DFT results

Crystal, Space group, Theory, εs
CuBe2AlTe4, I-4, r²SCAN+rVV10, 9.1